DFT results

GGA-PBEsol predicts that InV2C [P6_3/mmc] has a N(E) within ~0.2 eV of EF of 0.616 states/eV per atom.
vdW-DF-cx predicts that Nb3TaC4 [Cmmm] has a N(E) within ~0.2 eV of EF of 0.348 states/eV per atom.